DFT results

According to DFT-r2SCAN, Y9Mg5Pt4 (space group P4/mmm) has a CIELAB lightness L* of 76, an a* (CIELAB colour) of 2, a b* (CIELAB color) of 2 and a CIE 1976 a,b chroma of 3.
At the DFT-r2SCAN level, PtCd2Ga (space group P63/mmc) shows a CIELAB lightness L* of 81, an a* (CIELAB colour) of 0.00, a b* (CIELAB color) of -1 and a CIE 1976 a,b chroma of 1.
According to DFT-r2SCAN, Ni8Ga2P (space group Immm) has a CIELAB lightness L* of 80, an a* (CIELAB colour) of 0.00, a b* (CIELAB color) of 7 and a CIE 1976 a,b chroma of 7.
At the DFT-r2SCAN level, K4NaZn3F12 (space group Im-3m) shows a CIELAB lightness L* of 19, an a* (CIELAB colour) of 1, a b* (CIELAB color) of -12 and a CIE 1976 a,b chroma of 12.
According to DFT-r2SCAN, PtAsP (space group P21/c) has a CIELAB lightness L* of 77, an a* (CIELAB colour) of -1, a b* (CIELAB color) of 1 and a CIE 1976 a,b chroma of 2.
According to DFT-r2SCAN, Ca3Pd5Zn2 (space group P4/mbm) has a CIELAB lightness L* of 82, an a* (CIELAB colour) of -2, a b* (CIELAB color) of 3 and a CIE 1976 a,b chroma of 3.
At the r²SCAN+rVV10 level, Ca3Pd4Bi8 (space group Pbam) shows a CIELAB lightness L* of 81, an a* (CIELAB colour) of 0.00, a b* (CIELAB color) of 7 and a CIE 1976 a,b chroma of 7.
At the DFT-r2SCAN level, YIrSn3 (space group I4mm) shows a CIELAB lightness L* of 80, an a* (CIELAB colour) of 1, a b* (CIELAB color) of 0.00 and a CIE 1976 a,b chroma of 1.
At the r²SCAN+rVV10 level, Y8As3PTe4 (space group R-3m) shows a CIELAB lightness L* of 58, an a* (CIELAB colour) of -1, a b* (CIELAB color) of -6 and a CIE 1976 a,b chroma of 6.
According to DFT-r2SCAN, RuIr6Cu (space group P4/mmm) has a CIELAB lightness L* of 90, an a* (CIELAB colour) of 1, a b* (CIELAB color) of 1 and a CIE 1976 a,b chroma of 2.
According to DFT-r2SCAN, LaAu2Ga2 (space group P4/nmm) has a CIELAB lightness L* of 81, an a* (CIELAB colour) of -5, a b* (CIELAB color) of 11 and a CIE 1976 a,b chroma of 12.
According to DFT-r2SCAN, Sc3Pd2Al7 (space group R-3m) has a CIELAB lightness L* of 77, an a* (CIELAB colour) of 0.00, a b* (CIELAB color) of 0.00 and a CIE 1976 a,b chroma of 1.
According to DFT-r2SCAN, Sc8C2N3 (space group C2/m) has a CIELAB lightness L* of 68, an a* (CIELAB colour) of -1, a b* (CIELAB color) of 10 and a CIE 1976 a,b chroma of 10.
According to DFT-r2SCAN, HfRh7As2 (space group I4/mmm) has a CIELAB lightness L* of 80, an a* (CIELAB colour) of 1, a b* (CIELAB color) of 2 and a CIE 1976 a,b chroma of 2.
At the DFT-r2SCAN level, Ca3Pd4P4 (space group Pmmm) shows a CIELAB lightness L* of 66, an a* (CIELAB colour) of 6, a b* (CIELAB color) of 0.00 and a CIE 1976 a,b chroma of 6.
At the DFT-r2SCAN level, Ti3Ni2Cu3 (space group P-62m) shows a CIELAB lightness L* of 78, an a* (CIELAB colour) of 3, a b* (CIELAB color) of -1 and a CIE 1976 a,b chroma of 3.
According to r²SCAN+rVV10, La2Fe2I (space group P63/mmc) has a CIELAB lightness L* of 75, an a* (CIELAB colour) of -1, a b* (CIELAB color) of 4 and a CIE 1976 a,b chroma of 4.
At the r²SCAN+rVV10 level, Rb3Ag2Br7 (space group I4/mmm) shows a CIELAB lightness L* of 30, an a* (CIELAB colour) of 21, a b* (CIELAB color) of 27 and a CIE 1976 a,b chroma of 34.
At the DFT-r2SCAN level, Ca4Pd2Au5 (space group P2/m) shows a CIELAB lightness L* of 77, an a* (CIELAB colour) of 0.00, a b* (CIELAB color) of 4 and a CIE 1976 a,b chroma of 4.
At the r²SCAN+rVV10 level, La6SnS5 (space group C2/m) shows a CIELAB lightness L* of 60, an a* (CIELAB colour) of 10, a b* (CIELAB color) of 4 and a CIE 1976 a,b chroma of 11.
At the DFT-r2SCAN level, Y2Mg3Cu2 (space group C2/m) shows a CIELAB lightness L* of 82, an a* (CIELAB colour) of 1, a b* (CIELAB color) of 1 and a CIE 1976 a,b chroma of 1.
According to r²SCAN+rVV10, MgGaBi2 (space group P4/mmm) has a CIELAB lightness L* of 84, an a* (CIELAB colour) of 3, a b* (CIELAB color) of -8 and a CIE 1976 a,b chroma of 9.
According to r²SCAN+U, SrCeTi2O6 (space group I-42m) has a CIELAB lightness L* of 40, an a* (CIELAB colour) of -3, a b* (CIELAB color) of -5 and a CIE 1976 a,b chroma of 5.
At the DFT-r2SCAN level, Hf6MoIr5 (space group Cmmm) shows a CIELAB lightness L* of 75, an a* (CIELAB colour) of -1, a b* (CIELAB color) of 2 and a CIE 1976 a,b chroma of 3.
According to DFT-r2SCAN, Ba2PdGa3 (space group Fmmm) has a CIELAB lightness L* of 83, an a* (CIELAB colour) of -5, a b* (CIELAB color) of 23 and a CIE 1976 a,b chroma of 24.
According to DFT-r2SCAN, LaPdAs (space group P63/mmc) has a CIELAB lightness L* of 74, an a* (CIELAB colour) of 2, a b* (CIELAB color) of 9 and a CIE 1976 a,b chroma of 10.
According to DFT-r2SCAN, Rh3Zn3Ga (space group Cmmm) has a CIELAB lightness L* of 78, an a* (CIELAB colour) of 1, a b* (CIELAB color) of 4 and a CIE 1976 a,b chroma of 4.
According to DFT-r2SCAN, La4Ni2In3 (space group P2/m) has a CIELAB lightness L* of 79, an a* (CIELAB colour) of -1, a b* (CIELAB color) of 3 and a CIE 1976 a,b chroma of 3.
According to DFT-r2SCAN, LaNiAl4 (space group Pmma) has a CIELAB lightness L* of 82, an a* (CIELAB colour) of -2, a b* (CIELAB color) of 2 and a CIE 1976 a,b chroma of 3.
At the DFT-r2SCAN level, ZrTi4Cu (space group P4/mmm) shows a CIELAB lightness L* of 82, an a* (CIELAB colour) of -2, a b* (CIELAB color) of 10 and a CIE 1976 a,b chroma of 10.
At the DFT-r2SCAN level, LaAgInGa2 (space group I-4m2) shows a CIELAB lightness L* of 79, an a* (CIELAB colour) of 0.00, a b* (CIELAB color) of -1 and a CIE 1976 a,b chroma of 1.
According to DFT-r2SCAN, ZrTaC (space group P3m1) has a CIELAB lightness L* of 74, an a* (CIELAB colour) of 0.00, a b* (CIELAB color) of 5 and a CIE 1976 a,b chroma of 5.